ordered Sn0.5Si0.5O2 [P21] | HSE06@PBE | calculated Eg 4.3 eV
zinc-blende aluminum phosphide | GFN1-xTB (tight binding) | V/N 21 Å^3/atom